Computed values

According to Boltzmann equation in the hybrid HSE06, orthorhombic CuGeAsTe (Pmn2₁) (temperature: 300) (remark: without scattering by electrons; metallic, and in good metals electrons carry most of the heat; the lattice part leaves out scattering by electrons, so may be too high) has a mean lattice thermal conductivity in HSE06 at 300 K of 8.73 W/(m K), a lattice thermal conductivity in its worst direction at 300 K by the Boltzmann equation in HSE06 of 7.67 W/(m K) and a ratio of the best direction's lattice thermal conductivity to the worst's at 300 K by the Boltzmann equation in HSE06 of 1.39.